DFT results

We ran LDA on Ga3InTe3Se in P3m1 (under biaxial strain of +1.5% in the (0001) plane, other dimensions fixed) and found that its strain-induced change in total energy is 3.764 meV per atom and its average in-plane stress (tensile positive) is 1.382 GPa.

When BeHF in I212121 (under biaxial strain of -3% in the (100) plane, other dimensions fixed) is calculated with rVV10, the strain-induced change in total energy is 5.223 meV per atom and the average in-plane stress (tensile positive) is -2.296 GPa.